DFT results

(010) K3GaTe3 surface (space group P21/c, monoclinic), outermost layer KTe, subsurface KTe and K, from the bulk band edges by r2SCAN+rVV10 → ionization energy 4.56 eV
(110) MgB7 surface (space group Imma, orthorhombic), outermost layer Mg, subsurface 2 B, from the bulk band edges by DFT-HSE06 → ionization energy 5.23 eV
(100) Cu2In2O5 surface (space group Pna21, orthorhombic), outermost layer a half layer of O, subsurface Cu, In, a half layer of O, O, 2 O, In, Cu, Cu, In, 2 O, O, 2 O, In, Cu, Cu, In, 2 O and O, from the bulk band edges by DFT-r2SCAN → ionization energy 6.01 eV
(010) RhSnS surface (space group P21/c, monoclinic), outermost layer SnS, subsurface Rh, from the bulk band edges by DFT-HSE06 → ionization energy 5.09 eV
(111) Cs2B12H12 surface (space group Fm-3, cubic), outermost layer 3 H, subsurface Cs, from the bulk band edges by DFT-r2SCAN → ionization energy 6.83 eV
(120) Ag2MgGeS4 surface (space group Pmn21, orthorhombic), outermost layer AgS, subsurface Mg, S and S, from the bulk band edges by DFT-r2SCAN → ionization energy 5.70 eV
(112) Rb3Mn2Cl7 surface (space group I4/mmm, tetragonal), outermost layer Rb, subsurface Cl and 2 Cl, from the bulk band edges by DFT-HSE06 → ionization energy 6.63 eV
Ba5Bi3 (space group P63/mcm), (0001) surface, ending in half a plane of Ba over Ba3Bi3, from the bulk band edges by r2SCAN+rVV10 → ionization energy 2.18 eV
(0001) ZnGeF6 surface (space group R-3, rhombohedral), outermost layer a half layer of Zn, subsurface 3 F, from the bulk band edges by DFT-HSE06 → ionization energy 12.36 eV
(010) marcasite FeS2 surface, outermost layer S, subsurface Fe, from the bulk band edges by DFT-r2SCAN → ionization energy 5.10 eV
(10-1) 2-MnP4 surface, outermost layer P, subsurface P and Mn, from the bulk band edges by DFT-HSE06 → ionization energy 6.07 eV
(10-10) CaMn2P2 surface (space group P-3m1, trigonal), outermost layer MnP, subsurface Ca, from the bulk band edges by DFT-HSE06 → ionization energy 5.30 eV